Computed values

NbTaSe3 (#11), -3% axial strain in the [010] direction by PBE -> maximum first-shell bond length around tantalum 2.739 Å, average Poisson strain 0.694 %